Simulation summary

With r2SCAN, we obtain for the Cu<sub>i</sub> defect in copper dialuminide (I4/mcm) (remark: not checked against measurements) a saddle-point volume minus initial-state volume for a jump along c of 2.1 Å³, an effective attempt frequency from the Vineyard formula, c direction of 18 THz and an absolute value of the imaginary vibrational frequency at the transition state for the jump along the c axis of 1.3 THz.
With r2SCAN, we obtain for Al–Y vacancy pair in YAl<sub>3</sub> (P6<sub>3</sub>/mmc) (remark: not checked against measurements; a lower path may exist) a saddle-point volume minus initial-state volume for a jump along c of 5.7 Å³, an effective attempt frequency from the Vineyard formula, c direction of 9.1 THz and an absolute value of the imaginary vibrational frequency at the transition state for the jump along the c axis of 1.8 THz.